Simulation summary

Q: What does r2SCAN+rVV10 give for Al₂GeS₄ (P3̄m1)?
A: The CBM effective mass is 0.48 m_e.

Q: What does r2SCAN+D4 give for GaGe₂Te (R3m)?
A: The CBM effective mass is 0.12 m_e.

Q: What does r2SCAN give for double perovskite strontium magnesium molybdate (I4/m)?
A: The CBM effective mass is 1.30 m_e.

Task: estimate the r2SCAN result for indium monosulfide (C2/m).
Answer: CBM effective mass 0.30 m_e
Measurements on InS (orthorhombic, Pnnm) find an electron mass of 0.4 m_e.

Task: estimate the r2SCAN result for YGaS2 (R-3m).
Answer: CBM effective mass 0.71 m_e

Q: What does r2SCAN+rVV10 give for IrSeBr (F4̄3m)?
A: The CBM effective mass is 0.45 m_e.

Q: What does r2SCAN+rVV10 give for Tl₆O₂Se (P31m)?
A: The CBM effective mass is 0.36 m_e.

Task: estimate the r2SCAN+D4 result for germanium telluride (Pnma).
Answer: CBM effective mass 0.25 m_e

Q: What does r2SCAN give for SnGe₂O₆ (C2/m)?
A: The CBM effective mass is 0.28 m_e.

Task: estimate the r2SCAN result for GaGeP (Pmn2₁).
Answer: CBM effective mass 0.25 m_e

Q: What does r2SCAN give for SrNb₂O₄ (Pbcm)?
A: The CBM effective mass is 0.98 m_e.

Q: What does r2SCAN give for MgThS3 (Cmcm)?
A: The CBM effective mass is 1.08 m_e.

Task: estimate the r2SCAN+rVV10 result for CaY₂Te₂Br₄ (C2/m).
Answer: CBM effective mass 0.80 m_e

Q: What does r2SCAN+rVV10 give for K2SnGeSb2 (R3m)?
A: The CBM effective mass is 0.12 m_e.

Task: estimate the r2SCAN+rVV10 result for K2ZnO2 (Ibam).
Answer: CBM effective mass 0.39 m_e

Task: estimate the r2SCAN result for Ba₂CdWO₆ (C2/m).
Answer: CBM effective mass 2.02 m_e

Q: What does r2SCAN+rVV10 give for vanadium(V) oxide (C2/m)?
A: The CBM effective mass is 4.56 m_e.

Q: What does r2SCAN give for Sr2CdP2 (Pmmn)?
A: The CBM effective mass is 0.31 m_e.

Task: estimate the r2SCAN result for PbHgBr4 (C2/m).
Answer: CBM effective mass 0.56 m_e

Task: estimate the r2SCAN result for Ag₂Hg₉Sb₄I₈ (P4̄).
Answer: CBM effective mass 0.13 m_e

Task: estimate the r2SCAN result for SbSeCl (Pnma).
Answer: CBM effective mass 0.41 m_e

Task: estimate the r2SCAN result for alpha-lithium oxide.
Answer: CBM effective mass 0.52 m_e

Task: estimate the r2SCAN+rVV10 result for chalcopyrite CuBSe₂.
Answer: CBM effective mass 0.44 m_e

Task: estimate the r2SCAN+rVV10 result for tetradymite-type Sb₂Te₂Se.
Answer: CBM effective mass 0.12 m_e